## Sn2ZnAuBa2 (space group P-6m2, hexagonal)
DFT-r2SCAN results
mean Bader basin volume (Ba): 29.8 Å³
mean Bader basin volume (Au): 32.7 Å³
mean Bader basin volume (Zn): 25.0 Å³
mean Bader basin volume (Sn): 37.6 Å³